Calculated properties

shandite Co3Sn2Se2 in R-3m, neutral vacancy on the Se sublattice, 28-atom cell / r2SCAN+rVV10 / DOS within ~0.4 eV of E_F: 0.392 states/eV per atom / spin polarization near the Fermi level: -27.13 % / cell spin magnetic moment: 16.1 Bohr magnetons / largest on-site spin moment: 1.764 Bohr magnetons
MgYSc2Cu4 in R-3m, neutral Sc vacancy, 32-atom cell / PBEsol / DOS within ~0.4 eV of E_F: 0.703 states/eV per atom
PdAuAgIn in I-4m2, Ni substituting for Pd, 1 in 8 / r2SCAN / DOS within ~0.4 eV of E_F: 0.357 states/eV per atom
Ti6In2N in P4/mmm, Pb on the In site, 1 in 8 / HSE06 / DOS within ~0.4 eV of E_F: 0.790 states/eV per atom
Zr2TaNb2Fe in C2/m / BEEF-vdW / DOS within ~0.4 eV of E_F: 0.953 states/eV per atom / mixing enthalpy with respect to R-3m Zr2Nb3Fe and R-3m Zr2Ta3Fe: 0.491 meV atom⁻¹
Sc5ZrRu6 in Immm / LDA / DOS within ~0.4 eV of E_F: 0.838 states/eV per atom
MgAu6Ag in P-6m2 / BEEF-vdW / DOS within ~0.4 eV of E_F: 0.294 states/eV per atom
WTiO4 in Pmc21, F on the O site (next to 2 W), 1 in 16 / optB88-vdW (remark: doubtful: the average over energy may be far from the value at the Fermi level itself, and can even change the other way) / DOS within ~0.4 eV of E_F: 0.372 states/eV per atom
Pt2BiTe3 in P-3m1, Sb on the Bi site, 1 in 6 / HSE06 / DOS within ~0.4 eV of E_F: 0.307 states/eV per atom
Hf4TaC5 in R-3m / OFR2 / DOS within ~0.4 eV of E_F: 0.196 states/eV per atom
Hf2ZrNi in P4/mmm, Au on the Ni site, 1 in 8 / HSE06 / DOS within ~0.4 eV of E_F: 0.777 states/eV per atom
Fr2HgF6 in Fm-3m, neutral Hg interstitial, 36-atom cell / PBEsol (remark: doubtful: the average over energy may be far from the value at the Fermi level itself, and can even change the other way) / DOS within ~0.4 eV of E_F: 0.481 states/eV per atom
NbAu2 in P6/mmm, Ge on the Au site, 1 in 18 / vdW-DF2 / DOS within ~0.4 eV of E_F: 0.613 states/eV per atom
TaNb3C2N2 in P-6m2, neutral vacancy on the Ta sublattice, 32-atom cell / r2SCAN+SOC / DOS within ~0.4 eV of E_F: 0.322 states/eV per atom
CaLaNi4In2 in Pmm2 / r2SCAN / DOS within ~0.4 eV of E_F: 0.709 states/eV per atom
MoMnGaC in P-3m1, Ge substituting for Ga, 1 in 8 / r2SCAN / DOS within ~0.4 eV of E_F: 0.430 states/eV per atom / spin polarization near the Fermi level: -21.01 % / cell spin magnetic moment: 18.61 Bohr magnetons / largest on-site spin moment: 2.448 Bohr magnetons